Computed values

SnSSe, 2D sheet by HSE06 (remark: doubtful) => E_vac − E_CBM 4.94 eV